rVV10 predicts that tellurium substituting for selenium (site 1 of 7) in ZrSn3SSe7 in #1 (sublattice concentration 1/14) has a substitution energy E_sub of 0.54 eV. BEEF-vdW predicts that calcium substituting for sodium in Fr2NaAlCl6 in #225 (sublattice concentration 1/4) has a substitution energy E_sub of 0.39 eV. r2SCAN+rVV10 gives Co substituting for Pd in BaCa3Pd in I4mm (1 in 5) a substitution energy E_sub of 2.61 eV. PBEsol gives potassium substituting for vanadium in α-Sr2VO4 (sublattice concentration 1/5) a substitution energy E_sub of 5.83 eV. r2SCAN predicts that barium substituting for strontium in SrPd2Ga5 in #71 (sublattice concentration 1/4) has a substitution energy E_sub of 0.00 eV. PBEsol gives chromium substituting for manganese in MnPt4PdAs in #123 (sublattice concentration 1/4) a substitution energy E_sub of 0.53 eV. MACE-MPA-0+D3(BJ) (machine-learned potential) predicts that scandium substituting for yttrium (site 1 of 3) in monoclinic yttria (sublattice concentration 1/18) has a substitution energy E_sub of 0.37 eV. HSE06 gives hafnium substituting for zirconium (site 1 of 2) in MgZr6Sn in #187 (sublattice concentration 1/18) a substitution energy E_sub of 0.17 eV. r2SCAN gives Sc substituting for La in La2W3O12 in C2/c (1 in 4) a substitution energy E_sub of 1.55 eV. optB88-vdW gives As substituting for N (next to 1 Al, 1 Ge and 2 Mg) in MgAl2GeN4 in Pm (1 in 16) (remark: doubtful: it includes the strain energy of another functional's geometry) a substitution energy E_sub of 4.93 eV. PBEsol gives indium substituting for antimony in Hf2Ti2BiSb in #107 (sublattice concentration 1/5) a substitution energy E_sub of 1.21 eV. r2SCAN predicts that V substituting for Nb (7-fold site) in Nb3B4 in C2/m (1 in 15) has a substitution energy E_sub of 0.20 eV. PET-OMat-S (machine-learned potential) gives germanium substituting for antimony (site 2 of 2) in Ga2Al2As3Sb in #8 (sublattice concentration 1/6) a substitution energy E_sub of 0.30 eV. r2SCAN+rVV10 gives magnesium substituting for manganese in LaMnAl3 in #166 (sublattice concentration 1/7) a substitution energy E_sub of 2.80 eV. r2SCAN+SOC predicts that magnesium substituting for zinc in NbIrZn in #189 (sublattice concentration 1/9) (remark: doubtful: it includes the strain energy of another functional's geometry) has a substitution energy E_sub of 0.47 eV. HSE06 predicts that ruthenium substituting for titanium (15-fold site) in hexagonal pentatitanium trisilicide (sublattice concentration 1/20) (remark: doubtful: it includes the strain energy of another functional's geometry) has a substitution energy E_sub of 0.63 eV. r2SCAN+rVV10 gives Cd substituting for Zn in rock-salt ZnO in Fm-3m (1 in 16) a substitution energy E_sub of 1.07 eV. vdW-DF3-opt1 gives arsenic substituting for antimony in TiCu2Sb in #123 (sublattice concentration 1/8) (remark: doubtful: it includes the strain energy of another functional's geometry) a substitution energy E_sub of -0.41 eV. BEEF-vdW gives zinc substituting for aluminum in TiTaAl2 in #123 (sublattice concentration 1/16) a substitution energy E_sub of 0.56 eV. SevenNet-l3i5 (machine-learned potential) predicts that Al substituting for Si in Ti6GaSi in P-6m2 (1 in 6) has a substitution energy E_sub of 0.70 eV. PET-OMAD-S (machine-learned potential) predicts that mercury substituting for gold in Pt6AuGa in #123 (sublattice concentration 1/4) has a substitution energy E_sub of -0.13 eV. MACE-MPA-0 (machine-learned potential) predicts that carbon substituting for nitrogen in Al4NPAs2 in #25 (sublattice concentration 1/4) has a substitution energy E_sub of 2.47 eV. rMS-RPBEl predicts that Bi substituting for Si in MgCu2SiSe4 in Pmn21 (1 in 4) (remark: doubtful: it includes the strain energy of another functional's geometry) has a substitution energy E_sub of 1.49 eV. HSE06 gives a bismuth substitutional in body-centered cubic sodium (sublattice concentration 1/32) a substitution energy E_sub of -1.21 eV. PET-OMat-S (machine-learned potential) gives selenium substituting for arsenic in In4AlP3As2 in #8 (sublattice concentration 1/6) a substitution energy E_sub of -0.43 eV. HSE06 gives Cl substituting for O in La2BiO2 in I4/mmm (1 in 10) a substitution energy E_sub of 3.13 eV. TM gives tantalum substituting for titanium in TiMo2Al8 in #8 (sublattice concentration 1/5) (remark: doubtful: it includes the strain energy of another functional's geometry) a substitution energy E_sub of 0.26 eV. rVV10 predicts that silicon substituting for phosphorus in NaAg2PS4 in #121 (sublattice concentration 1/4) has a substitution energy E_sub of -0.73 eV. PET-MAD-S 1.6 (machine-learned potential) gives sulfur substituting for selenium (4-fold site) in Chevrel-phase Mo6BiSe8 (sublattice concentration 1/16) a substitution energy E_sub of -0.34 eV. HSE06 gives bromine substituting for sulfur in zirconium monosulfide in #129 (sublattice concentration 1/16) a substitution energy E_sub of 2.23 eV. HSE06 predicts that oxygen substituting for carbon (site 2 of 3) in Ti4W4C5 in #160 (sublattice concentration 1/10) has a substitution energy E_sub of -1.55 eV. OFR2 predicts that Pd substituting for Pt (next to 3 Ge, 5 Pt and 2 Si) in Pt6Ge3Si in C2/m (1 in 18) (remark: doubtful: it includes the strain energy of another functional's geometry) has a substitution energy E_sub of -0.11 eV.